First-principles data

[WC] orthorhombic platinum monosilicide, (110) surface plane, 4.5 Å film (remark: doubtful): average DOS within approximately ±0.2 eV of the Fermi level = 0.400 states/eV per atom
[r²SCAN+rVV10] NbW₂ReSe₈ (space group Imm2), neutral selenium-site vacancy (V(Se)) (site 2 of 4), 24-atom cell, from the pure elements (remark: doubtful: it includes the strain energy of another functional's geometry): formation enthalpy = 2.97 eV
[HSE06+D3(BJ)] InSnTe (space group R3̄m), isolated sheet, 1 layer: computed electronic band gap = 0.86 eV
[PBEsol] ZrNbGa (space group P4/nmm), (100) surface, 7.6 Å film: average DOS within approximately ±0.2 eV of the Fermi level = 0.918 states/eV per atom
[HISS] BaNbP₂O₈ (space group P3̄m1): average DOS within approximately ±0.4 eV of the Fermi level = 0.178 states/eV per atom
[HSE06] NaAlSe₂ (space group C2/m), (001) surface plane, 5.6 Å film: computed electronic band gap = 3.27 eV
[HSE06] LiVSe₂ (space group R3m), (112̄0) surface plane, 16.8 Å film: nearest-neighbor distance averaged over all atoms = 2.458 angstrom, film thickness measured between the outermost atomic centers = 16.48 angstrom, minimum interatomic distance = 2.296 angstrom
[MACE-MPA-0 (machine-learned potential)] Y₂CuAl₃ (space group Cm), (010) surface plane, 11.1 Å film: γ_surf = 1.22 J m-2
[HSE06] CeIrIn₅ (space group P4/mmm), tin incorporated on the indium sublattice (Sn(In)) (12-fold site), 1 in 20: average DOS within approximately ±0.4 eV of the Fermi level = 0.317 states/eV per atom, electron spin polarization in an energy window around EF = -2.75 %, total spin moment ms of the cell = 3.776 μB, maximum site-projected spin moment = 0.973 μB
[r2SCAN] Ti₄Fe₂As₃ (space group Amm2), (010) surface plane, 11.1 Å film (remark: doubtful): γ_surf = 1.71 J m-2
[PBEsol] chalcopyrite AgInS2 (space group I-42d), Ru substituting for In, 1 in 8: ΔE_sub = 2.40 eV
[PBEsol] BaMg2 (space group P63/mmc): ΔEf = -0.10 eV per atom [experimental value: formation enthalpy -6.4 kJ/mol (Laves phase)]
[PBEsol] LaPd₄Ge₂ (space group P4₂/mnm), tin incorporated on the germanium sublattice (Sn(Ge)), 1 in 8: average DOS within approximately ±0.4 eV of the Fermi level = 0.545 states/eV per atom
[PET-MAD-S 1.6 (machine-learned potential)] Pd₅InSe (space group P4/mmm): volume = 16.6 Å^3/atom
[vdW-DF-C09] Cu3Si2 (space group R-3m), (10-11) surface, 6.9 Å film: work function Φ = 4.47 eV
[r2SCAN] niobium gallium carbide MAX phase, gold incorporated on the niobium sublattice (Au(Nb)), 6.25% Au: average DOS within approximately ±0.4 eV of the Fermi level = 0.394 states/eV per atom
[r²SCAN+D3(BJ)] germanium disulphide (GeS₂) (space group P4₂/nmc), platinum incorporated on the germanium sublattice (Pt(Ge)), 1 in 8 (remark: doubtful): optical constant k at λ = 193 nm = 2.002
[N12] Mn₅FeNi₄ (space group P4/m), neutral iron on the manganese site (Fe(Mn)) (8-fold site), 30-atom cell, from the pure elements (remark: doubtful: it includes the strain energy of another functional's geometry): formation enthalpy = 0.32 eV
[r2SCAN] Hf3TaMn4 (space group P4/mmm) (remark: doubtful): min. optical phonon freq. at Γ (imag. as negative) = -191.1 cm⁻¹
[PBEsol] discandium trisulfide (Sc₂S₃) (space group Fddd), (001) surface plane, 16.4 Å film: electron affinity = 4.41 eV
[HSEsol] ZrTi₂MoN₂ (space group P2/m), oxygen incorporated on the nitrogen sublattice (O(N)) (next to 4 Ti and 2 Zr), 1 in 8: average DOS within approximately ±0.4 eV of the Fermi level = 0.336 states/eV per atom
[BKS (force field)] stishovite (silicon(IV) oxide), (100) surface plane, 6.3 Å film: γ_surf = 3.02 J m-2 [experimental value: SiO2 (phase not stated): mean surface energy 0.307 J/m² (silica)]
[WC] β-magnesium molybdate, tantalum incorporated on the molybdenum sublattice (Ta(Mo)) (site 2 of 2), 1 in 4: total spin moment ms of the cell = 1 μB, maximum site-projected spin moment = 0.362 μB
[r2SCAN] MoFe₄ (space group I4/m), (110) surface plane, 13.5 Å film (remark: doubtful): nearest-neighbor distance averaged over all atoms = 2.486 angstrom, film thickness measured between the outermost atomic centers = 12.86 angstrom, minimum interatomic distance = 2.459 angstrom
[HSE06] Mg₅Zr₄ (space group I4/mmm), (100) surface plane, 9.8 Å film (remark: doubtful): average DOS within approximately ±0.2 eV of the Fermi level = 0.494 states/eV per atom
[HISS] TiSn₂S₂Se₄ (space group C2/m), isolated sheet, 1 layer: ionization energy = 6.51 eV
[WC] YB₂C₂ (space group I4/mcm), (101) surface plane, 6.4 Å film (remark: doubtful: it includes the strain energy of another functional's geometry): γ_surf = 2.09 J m-2
[PBEsol] YbBi₂O₄Cl (space group P4/mmm), neutral native chlorine interstitial (Clᵢ), 32-atom cell, from the pure elements: formation enthalpy = 1.77 eV
[optPBE-vdW] MnCr₂GeSe₆ (space group R3), neutral native chromium interstitial (Crᵢ), 30-atom cell, from the pure elements (remark: doubtful: it includes the strain energy of another functional's geometry): formation enthalpy = -0.14 eV
[HSE06] CaYS2 (space group P4/mmm), (110) surface, 5.5 Å film: average DOS within approximately ±0.2 eV of the Fermi level = 0.228 states/eV per atom
[r2SCAN] Ga₂B₃N₅ (space group Cm), neutral nitrogen-site vacancy (V(N)) (site 5 of 5), 30-atom cell, from the pure elements: formation enthalpy = 4.82 eV
[PET-MAD-S 1.6 (machine-learned potential)] Cu2P (space group P4/nmm): volume = 12.7 Å^3/atom